{"formula": "Ag1 Ga1 Mg14", "sg": "Amm2, no. 38", "xc": "r²SCAN", "Mg–Ag nearest-neighbor distance [Å]": 2.97, "Mg–Ga nearest-neighbor distance [Å]": 2.97, "NN Mg–Mg separation [Å]": 3.06}